DFT results

3C-SiC, Al substituting for C, q = +3, spin moment 2 μB, Al relaxed off-site into an interstitial-vacancy-like configuration, defect density 1e20 cm⁻³, without phonon-carrier scattering by PBEsol (partly with r2SCAN force constants) + T-matrix and Boltzmann transport (remark: the same calculation in r2SCAN missed its lab check on dopants that give free carriers; the defect's scattering is probably a little low; leaves out scattering by the defect's spin or reorientation; from a small supercell, whose images affect the defect strongly) → mean phonon-defect scattering rate from the force-constant change alone (2 THz) 1.4 ns⁻¹, mean phonon-defect scattering rate from the force-constant change alone (3 THz) 11 ns⁻¹, mean phonon-defect scattering rate from the force-constant change alone (4 THz) 82 ns⁻¹, mean phonon-defect scattering rate from the force-constant change alone (6 THz) 260 ns⁻¹, mean phonon-defect scattering rate from the force-constant change alone (8 THz) 180 ns⁻¹, mean phonon-defect scattering rate from the force-constant change alone (12 THz) 180 ns⁻¹